Simulation summary

crystal	symmetry	system	method	remark	result
ZnHfN2	P3m1	(11-20)-oriented surface, 4.8 Å slab	HSE	-	electron affinity (EA) 2.05 eV
Ca5ZnPb3	P63/mcm	-	r2SCAN+SOC	-	calculated band gap Eg 0.00 eV
Ge6S3SeTe2	P1	neutral Se-on-Te antisite (site 1 of 2), 24-atom cell	GGA-PBEsol	-	average outward breathing displacement of the defect's nearest neighbours -0.074 Å; max. displacement of host atoms 0.165 Å
Mn7As4	P-6m2	-	r²SCAN	-	enthalpy of formation -0.27 eV per atom
WTi2SiC4	Pm	Ge substituting for C (next to 1 Si, 2 Ti and 1 W), 1 in 16	HSE	-	near-Fermi-level density of states (DOS, window half-width ≈ 0.4 eV) 0.216 states/eV per atom
SrPdAgSi2	I-4m2	Ba atom occupying a Sr lattice site (Ba_Sr), 1/5 substitution	r²SCAN	-	energy of substitution 0.48 eV
SrMg6Ge2	P4/mmm	Ga atom occupying a Ge lattice site (Ga_Ge), 1/8 substitution	PET-OMat-S (machine-learned potential)	-	energy of substitution 0.22 eV
TiMnO4	P2/c	(001)-oriented surface, 4.9 Å slab	GGA-PBEsol	not the ground state	surface formation energy 1.21 J m-2
Sr2CuZn2Sb3	P63/mmc	neutral Zn-on-Cu antisite (Zn_Cu), simulation box of 48 atoms	HSE	doubtful	total spin moment ms of the cell 0.000 μB; highest spin moment of any atom 0.000 μB
ZrNi3Ge2Si2	Pm	neutral missing Ge atom (v_Ge) (6-fold site), simulation box of 32 atoms	r²SCAN	-	near-Fermi-level density of states (DOS, window half-width ≈ 0.4 eV) 0.440 states/eV per atom
SrCaGe	F-43m	Lu atom occupying a Ca lattice site (Lu_Ca), 1/8 substitution	SCAN	doubtful: the moment doesn't fit the electron count, so bands are partly filled on this k-mesh	total spin moment ms of the cell 0.778 μB; highest spin moment of any atom 0.035 μB
UPtIn	P-62m	(10-10) surface, 18.9 Å film	GGA-PBEsol	-	near-Fermi-level density of states (DOS, window half-width ≈ 0.2 eV) 2.263 states/eV per atom; electron spin polarization in an energy window around EF 73.30 %; highest spin moment of any atom 2.220 μB
CdGe2O5	P-1	Bi substituting for Cd, 1 in 4	LDA	doubtful: it includes the strain energy of another functional's geometry	energy of substitution 1.46 eV
K2Li2ThS4	C2/m	(010)-oriented surface, 6.2 Å slab	HSE	-	calculated minimum direct band gap 2.296 eV
Hf2Zr2CN	Cmmm	-	PET-OMat-S (machine-learned potential)	-	enthalpy of formation -0.98 eV per atom
CaZnAl	Imm2	(100) surface, 6.8 Å film	EV93	-	work function 3.18 eV
MnGaAl2	I4/mmm	-	SOGGA	doubtful: it includes the strain energy of another functional's geometry	enthalpy of formation -0.17 eV per atom
Ru2Ir2Co	R3m	(11-20)-oriented surface, 6.7 Å slab	GGA-PBEsol	-	surface formation energy 3.22 J m-2
HfPd2Ag	P4/mmm	Sc atom occupying a Hf lattice site (Sc_Hf), 1/8 substitution	r²SCAN	-	energy of substitution -0.52 eV
Ta8Pt	Fmmm	(001) surface, 13.6 Å film	HSE	-	near-Fermi-level density of states (DOS, window half-width ≈ 0.2 eV) 0.768 states/eV per atom
ordered Pb2SnSTe0.5Se1.5	Amm2	-	HSE	-	enthalpy of formation -0.45 eV per atom
Si6C	R3m	Al substituting for C (site 1 of 2), 1 in 8	r²SCAN	-	energy of substitution -0.78 eV
Sc2HfB6	P6/mmm	-	r2SCAN+SOC	-	near-Fermi-level density of states (DOS, window half-width ≈ 0.4 eV) 0.232 states/eV per atom
Ag4TeO4S	P213	As atom occupying an O lattice site (As_O) (site 2 of 2), 1/16 substitution	GGA-PBEsol	-	energy of substitution 3.30 eV